brookite (titanium dioxide), under biaxial strain of +3% in the (100) plane, other dimensions fixed by rigid-ion Morse (force field) -> strain energy per atom 26.67 meV atom⁻¹, mean in-plane stress σ∥ (positive = tensile) 12.09 GPa
PbSiGe₂ (P3m1), -1% (112̄0) biaxial strain by MACE-MPA-0 (machine-learned potential) -> strain energy per atom 1.619 meV atom⁻¹, mean in-plane stress σ∥ (positive = tensile) -0.988 GPa
ordered ZnSe₀.₅Te₀.₅ (P3m1), -1% (112̄0) biaxial strain by Stillinger-Weber (force field) -> strain energy per atom 2.042 meV atom⁻¹, mean in-plane stress σ∥ (positive = tensile) -1.288 GPa
CdO (F-43m), -0.75% biaxial strain in the (001) plane by PET-OMat-S (machine-learned potential) -> strain energy per atom 0.292 meV atom⁻¹, mean in-plane stress σ∥ (positive = tensile) -0.384 GPa
wurtzite boron nitride, under biaxial strain of +1.5% in the (0001) plane, other dimensions fixed by PET-OMAD-S (machine-learned potential) -> strain energy per atom 8.288 meV atom⁻¹, mean in-plane stress σ∥ (positive = tensile) 14.50 GPa
yttrium scandium nitride (YScN₂) (C2/m), +1% (001) biaxial strain by GGA-PBEsol -> strain energy per atom 3.068 meV atom⁻¹, mean in-plane stress σ∥ (positive = tensile) 3.946 GPa
tungsten trioxide (WO₃) (P4/nmm), under biaxial strain of -4.5% in the (110) plane, other dimensions fixed by GGA-PBE -> strain energy per atom 99.90 meV atom⁻¹, mean in-plane stress σ∥ (positive = tensile) -28.35 GPa
rubidium cadmium arsenide (RbCd₄As₃) (R3̄m), -1% (0001) biaxial strain by PET-OMat-S (machine-learned potential) -> strain energy per atom 1.325 meV atom⁻¹, mean in-plane stress σ∥ (positive = tensile) -0.755 GPa